DFT results

GaNiF6 [No. 2]; r²SCAN+U (remark: the magnetic order is undecided); largest site-resolved magnetic moment: 0.96 Bohr magnetons; saturation magnetic polarisation Js: 0.00 T; energy advantage of parallel spin alignment over the best alternative arrangement: 0.0 meV per magnetic atom
FeV4Ge3 [No. 140]; DFT (r2SCAN); largest site-resolved magnetic moment: 2.79 Bohr magnetons; saturation magnetic polarisation Js: 0.30 T; abs(P(EF)): 26 %; energy advantage of parallel spin alignment over the best alternative arrangement: -35 meV per magnetic atom
Pt5Co3Mn8 [No. 221]; DFT (r2SCAN); largest site-resolved magnetic moment: 3.76 Bohr magnetons; saturation magnetic polarisation Js: 1.95 T; abs(P(EF)): 76 %; energy advantage of parallel spin alignment over the best alternative arrangement: 109 meV per magnetic atom
RuRb2Cl4F2 [No. 12]; r²SCAN+rVV10; largest site-resolved magnetic moment: 1.14 Bohr magnetons; saturation magnetic polarisation Js: 0.00 T; energy advantage of parallel spin alignment over the best alternative arrangement: -2 meV per magnetic atom
NiAgCl4 [No. 10]; r²SCAN+U+rVV10; largest site-resolved magnetic moment: 1.68 Bohr magnetons; saturation magnetic polarisation Js: 0.00 T; energy advantage of parallel spin alignment over the best alternative arrangement: -3 meV per magnetic atom
Co3Mn2VAs3 [No. 44]; DFT (r2SCAN); largest site-resolved magnetic moment: 3.61 Bohr magnetons; saturation magnetic polarisation Js: 0.65 T; abs(P(EF)): 100 %; energy advantage of parallel spin alignment over the best alternative arrangement: 68 meV per magnetic atom
Be2Mn2KAs3 [No. 99]; DFT (r2SCAN); largest site-resolved magnetic moment: 3.82 Bohr magnetons; saturation magnetic polarisation Js: 0.00 T; energy advantage of parallel spin alignment over the best alternative arrangement: -439 meV per magnetic atom
Ga2IrNi3Gd3 [No. 12]; DFT (r2SCAN) (remark: the magnetic order is undecided); largest site-resolved magnetic moment: 7.14 Bohr magnetons; saturation magnetic polarisation Js: 1.65 T; abs(P(EF)): 4 %; energy advantage of parallel spin alignment over the best alternative arrangement: 1 meV per magnetic atom
MnW2B2 [No. 71]; DFT (r2SCAN); largest site-resolved magnetic moment: 1.98 Bohr magnetons; saturation magnetic polarisation Js: 0.45 T; abs(P(EF)): 3 %; energy advantage of parallel spin alignment over the best alternative arrangement: 33 meV per magnetic atom
Fe2UB6 [No. 71]; DFT (r2SCAN) (remark: the magnetic order is undecided); largest site-resolved magnetic moment: 1.81 Bohr magnetons; saturation magnetic polarisation Js: 0.00 T; abs(P(EF)): 0.0 %; energy advantage of parallel spin alignment over the best alternative arrangement: -1 meV per magnetic atom
perovskite NiKF3 [No. 221]; r²SCAN+rVV10; largest site-resolved magnetic moment: 1.68 Bohr magnetons; saturation magnetic polarisation Js: 0.00 T; energy advantage of parallel spin alignment over the best alternative arrangement: -119.8 meV per magnetic atom [experimental value: ordered moment = 1.9 μB (perovskite, for Ni, neutron diffraction)]
Eu2H6BBr [No. 25]; DFT (r2SCAN); largest site-resolved magnetic moment: 6.73 Bohr magnetons; saturation magnetic polarisation Js: 1.28 T; energy advantage of parallel spin alignment over the best alternative arrangement: 2 meV per magnetic atom
V2OSe2 [No. 139]; r²SCAN+rVV10; largest site-resolved magnetic moment: 1.25 Bohr magnetons; saturation magnetic polarisation Js: 0.00 T; energy advantage of parallel spin alignment over the best alternative arrangement: -36 meV per magnetic atom
Fe2SrBaO5 [No. 23]; r²SCAN+rVV10; largest site-resolved magnetic moment: 3.51 Bohr magnetons; saturation magnetic polarisation Js: 0.00 T; energy advantage of parallel spin alignment over the best alternative arrangement: -338.4 meV per magnetic atom
U3ON2 [No. 12]; DFT (r2SCAN); largest site-resolved magnetic moment: 1.67 Bohr magnetons; saturation magnetic polarisation Js: 0.00 T; abs(P(EF)): 0.0 %; energy advantage of parallel spin alignment over the best alternative arrangement: -21 meV per magnetic atom
Fe2MgTeCl4 [No. 5]; r²SCAN+U; largest site-resolved magnetic moment: 3.46 Bohr magnetons; saturation magnetic polarisation Js: 0.00 T; energy advantage of parallel spin alignment over the best alternative arrangement: -104 meV per magnetic atom
Fe3Li5Si2O10 [No. 5]; r²SCAN+U; largest site-resolved magnetic moment: 3.91 Bohr magnetons; saturation magnetic polarisation Js: 0.34 T; energy advantage of parallel spin alignment over the best alternative arrangement: -45.9 meV per magnetic atom
Ti2O3 [No. 15]; r²SCAN+U+rVV10; largest site-resolved magnetic moment: 0.61 Bohr magnetons; saturation magnetic polarisation Js: 0.00 T; energy advantage of parallel spin alignment over the best alternative arrangement: -108.2 meV per magnetic atom
AuAgGd [No. 44]; DFT (r2SCAN); largest site-resolved magnetic moment: 7.20 Bohr magnetons; saturation magnetic polarisation Js: 1.33 T; abs(P(EF)): 3 %; energy advantage of parallel spin alignment over the best alternative arrangement: 9.7 meV per magnetic atom
V9Mn2K2O17 [No. 1]; r²SCANh; largest site-resolved magnetic moment: 3.99 Bohr magnetons; saturation magnetic polarisation Js: 0.22 T; energy advantage of parallel spin alignment over the best alternative arrangement: -20 meV per magnetic atom
NbOsNa2O6 [No. 12]; DFT (r2SCAN); largest site-resolved magnetic moment: 1.10 Bohr magnetons; saturation magnetic polarisation Js: 0.00 T; abs(P(EF)): 0.0 %; energy advantage of parallel spin alignment over the best alternative arrangement: -190 meV per magnetic atom
Cs2AgSbF11 [P1]; DFT (r2SCAN) (remark: the magnetic order is undecided); largest site-resolved magnetic moment: 0.42 Bohr magnetons; saturation magnetic polarisation Js: 0.04 T; energy advantage of parallel spin alignment over the best alternative arrangement: 0.0 meV per magnetic atom
KNaMn4P4 [P4/mmm]; DFT (r2SCAN); largest site-resolved magnetic moment: 3.52 Bohr magnetons; saturation magnetic polarisation Js: 0.00 T; abs(P(EF)): 0.0 %; energy advantage of parallel spin alignment over the best alternative arrangement: -349 meV per magnetic atom
MnBa2Sb2 [No. 72]; r²SCAN+rVV10; largest site-resolved magnetic moment: 4.19 Bohr magnetons; saturation magnetic polarisation Js: 0.00 T; energy advantage of parallel spin alignment over the best alternative arrangement: -125 meV per magnetic atom
MnBa2As2 [No. 72]; DFT-PBE; largest site-resolved magnetic moment: 3.65 Bohr magnetons; saturation magnetic polarisation Js: 0.00 T; energy advantage of parallel spin alignment over the best alternative arrangement: -271 meV per magnetic atom
Mn3CuKSe4 [No. 67]; DFT-PBE; largest site-resolved magnetic moment: 3.62 Bohr magnetons; saturation magnetic polarisation Js: 0.00 T; energy advantage of parallel spin alignment over the best alternative arrangement: -536 meV per magnetic atom
Lu2FeNi3Al2 [Pn-3m]; DFT (r2SCAN); largest site-resolved magnetic moment: 2.18 Bohr magnetons; saturation magnetic polarisation Js: 0.00 T; abs(P(EF)): 0.0 %; energy advantage of parallel spin alignment over the best alternative arrangement: -14 meV per magnetic atom
FeF3 [No. 212]; r²SCAN+U; largest site-resolved magnetic moment: 4.08 Bohr magnetons; saturation magnetic polarisation Js: 0.00 T; energy advantage of parallel spin alignment over the best alternative arrangement: -104 meV per magnetic atom [experimental value: FeF3 (R-3c): saturation magnetisation = 0.00402 T (300 K, weak ferromagnetic moment); FeF3 (pyrochlore, Fd-3m): ordered moment = 3.32 μB (for Fe, neutron diffraction)]
OsLi3O4 [No. 14]; DFT (r2SCAN); largest site-resolved magnetic moment: 1.19 Bohr magnetons; saturation magnetic polarisation Js: 0.00 T; energy advantage of parallel spin alignment over the best alternative arrangement: -159 meV per magnetic atom
Cr3NaSe3S2 [No. 11]; DFT-PBE; largest site-resolved magnetic moment: 2.59 Bohr magnetons; saturation magnetic polarisation Js: 0.00 T; energy advantage of parallel spin alignment over the best alternative arrangement: -44 meV per magnetic atom
Bi2Au2U [No. 194]; DFT (r2SCAN); largest site-resolved magnetic moment: 2.57 Bohr magnetons; saturation magnetic polarisation Js: 0.00 T; abs(P(EF)): 0.0 %; energy advantage of parallel spin alignment over the best alternative arrangement: -129 meV per magnetic atom
MoLiN2 [No. 160]; DFT (r2SCAN); largest site-resolved magnetic moment: 0.12 Bohr magnetons; saturation magnetic polarisation Js: 0.09 T; abs(P(EF)): 32 %; energy advantage of parallel spin alignment over the best alternative arrangement: 2 meV per magnetic atom